Calculated properties

binary-encounter-Bethe (BEB) theory on Hartree-Fock orbitals with an ωB97M-V threshold gives gaseous Ga(NH3) (name: amminegallium) (remark: not checked against measurements) a total electron ionization cross section at 8 eV of 1.83 Å², a total electron ionization cross section at 10 eV of 2.73 Å², a total electron ionization cross section at 12 eV of 3.60 Å², a total electron ionization cross section at 15 eV of 4.59 Å², a total electron ionization cross section at 20 eV of 5.83 Å² and a total electron ionization cross section at 30 eV of 7.26 Å². PBE0-D3(BJ) on r²SCAN+rVV10 geometries gives the reaction Si-O + H2 → Si-H + H-O of one molecule with one Si-O bond in carbon-doped oxide (SiCOH) with one CH3 per Si (amorphous Si₂₂C₂₂O₃₃H₆₆ model) (at one 1.63 Å bond picked for a low transition state, with the attacked Si bonded to 3 O and 1 C, and the leaving O to 2 Si at an angle of 132° to the bond) (remark: the same calculation in r2SCAN+rVV10 missed its lab check on reaction energies; the glass is a bond-switching model) an overall reaction energy from the free gas molecule and guest-free glass to the product (negative if downhill) of 1.16 eV. transition-state theory on rev-vdW-DF2//r²SCAN+rVV10 predicts that the etch step *WO2Cl + *Cl → WO2Cl2(g) (the W is an adatom, and takes Cl from the terrace) on W(110) with 5.3 Cl per nm² on its terrace (1.13 nm² cell) (remark: not checked against measurements; a higher saddle may lie on the way; the products lie above the transition state) has a log10 k for crossing the barrier at 25 °C (k in s⁻¹) of -4.5, a log10 k for crossing the barrier at 250 °C (k in s⁻¹) of 2.7 and a log10 k for crossing the barrier at 600 °C (k in s⁻¹) of 6.6. binary-encounter-Bethe (BEB) theory on Hartree-Fock orbitals with an ωB97M-V threshold gives gaseous BH3 (name: borane) (remark: not checked against measurements) a total electron ionization cross section at 200 eV of 2.32 Å², a total electron ionization cross section at 500 eV of 1.31 Å² and a total electron ionization cross section at 1000 eV of 0.786 Å². HSE06 gives Wᵢ in ferroelectric lithium niobate (with the pure elements as reservoirs) (remark: a lower state may be missing; an unsure finite-size correction; the guest may have taken a host atom's site; a hybrid suits this metal reservoir poorly; not checked against measurements) a formation energy with the Fermi level at midgap of -3.26 eV, a lowest-formation-energy charge state at midgap of 6 e and a defect formation energy at the valence band maximum (q = +6) of -18.95 eV. RPBE + dilute-defect thermodynamics predicts that Si_Mo in pentamolybdenum trisilicide (I4/mcm) (site of multiplicity 4 and symmetry -42m) (remark: not checked against measurements) has an Arrhenius formation energy at 300 °C at exact stoichiometry of 1.58 eV, an E_f^eff (300 °C, 0.2 at.% excess Mo) of 2.59 eV and an E_f^eff (300 °C, 0.2 at.% excess Si) of 0.00 eV. PBE0-D3(BJ)//ωB97X-D3(BJ) predicts that the gas-phase dissociative ionization e⁻ + PH(iPr) → P(iPr) + H⁺ + 2 e⁻ (remark: not checked against measurements) has a thermodynamic threshold (T = 0 K) of 16.78 eV. RPBE on r²SCAN geometries gives an added K atom in a-Ru₅₀Ta₅₀ (relaxed from the largest voids, mean over sites) (remark: the same calculation in r2SCAN missed its lab check; a learned potential made the glass; single hops understate the barrier to diffusion) a lowest barrier for a single hop of 1.27 eV. r²SCAN on r²SCAN+rVV10 geometries predicts that the reaction B-N + HF → B-F + H-N of one molecule with one B-N bond in sp²-hybridized amorphous BN (at one 1.46 Å bond picked for a low transition state, with the attacked B bonded to 3 N, and the leaving N to 3 B at angles of 95° and 139° to the bond) (remark: not checked against measurements; the glass is a bond-switching model) has a ΔE(free molecule + empty glass → pre-reaction complex) of -0.49 eV. ωB97X-D3(BJ) predicts that gaseous Rh(CH3C(O)CHC(CH2)O)(cod) (cod: 1,5-cyclooctadiene) has an electric dipole magnitude of 0.85 D. PBEsol on HSE06 geometries predicts that a vacancy of O next to a vacancy of O in monoclinic HfO2 (P21/c) (charge -3, spin 1/2, on the O site with 4 Hf at a mean 2.20 Å and the O site with 4 Hf at a mean 2.20 Å, about Ci symmetry, nucleus: Hf with 7 O at 2.06 to 2.26 Å, 3.37 Å from the atom with the most spin, mean of 2 alike) (remark: hardly checked against measurements for such a metal; the orbital term is left out, and may be large; the isotropic part lacks core polarization) has a ¹⁷⁷Hf Fermi contact hyperfine interaction of 13.4 MHz and a ¹⁷⁷Hf dipolar HFC A_dip (A∥ = A_iso + 2A_dip) of -0.22 MHz. rev-vdW-DF2 predicts that the reaction CO* → C* + O* on Si-terminated IrSi(011) (axes b < a < c) (remark: this method missed its lab check) has an activation barrier relative to the adsorbed reactant of 2.46 eV and a transition-state energy relative to the gas-phase reactant of 0.95 eV. r²SCAN+rVV10 predicts that the band of the O-H stretch of weakly hydrogen-bonded OH bonded to Si (one mode per cell) at the reacting site after the step O-H* + HfCp(NMe2)3 → O-Hf(C5H5)(NMe2)2* + HNMe2 on OH-terminated α-cristobalite SiO₂(101) with 4.9 single Si-OH groups per nm² (1.6 nm² cell) (remark: such values missed their lab check in r2SCAN+rVV10; the product may have lower forms; rough for a hydrogen-bonded group) has an anharmonic wavenumber estimated from a Morse potential of 3519 cm⁻¹. LC-ωPBE-D3(BJ)/SMD//B3LYP-D4 predicts that Si-Si scission by HF(aq) (Si model cluster: SiH₂(OH)-SiF₃) (3 further explicit waters, etchant at 1 mol/L, associative path) (remark: this method missed its lab check; the change with temperature is unreliable) has a log10 of the per-bond transition state theory rate in s⁻¹ at 80 °C in 1 M etchant of 3.7. transition-state theory on rev-vdW-DF2//r²SCAN+rVV10 gives the reaction O-H* + Hf(NMe2)4 → O-Hf(NMe2)3* + HNMe2 (Hf(NMe2)4 = tetrakis(dimethylamido)hafnium) at a full inhibitor layer of aniline (bound by aniline + OH* → C6H6N* + H2O; 3.9 per nm²), less one molecule per cell, on amorphous Ta₂O₅ with 4.7 OH per 100 Å² of surface (1.27 nm² cell, gas at 10 Pa) (remark: not checked against measurements; from a constrained structure, not a true saddle; one patch of a glass that a learned potential made; the slab has a lower form; the top may be a constrained point on the way into the layer; with estimated vibrations) an Arrhenius activation energy of the reaction from the adsorbed state at 250 °C of 0.31 eV, a log10 of the rate constant from the adsorbed state in s⁻¹ at 250 °C of 5.5, a log kb (base 10, backward reaction, s⁻¹) at 250 °C of 3.9 and a log10 of the reactive uptake coefficient at 250 °C of -8.3. HSE06 predicts that Gd_Nb in zeta-niobium pentoxide (remark: a charge may not be stable) has a zero-phonon line for electron capture in charge state -1 of 3.02 eV, a reorganisation energy λ for electron capture by a centre of charge -1 of 1.59 eV, an avg. phonon energy (e⁻ capture at q = -1) of 53 meV, a lower limit of the Huang-Rhys parameter for electron capture at q = -1 of 30.1, a configuration-coordinate crossing-point barrier for electron capture by the -1 charge state of 0.32 eV and a peak photon energy emitted if electron capture by the -1 charge state is radiative of 1.43 eV.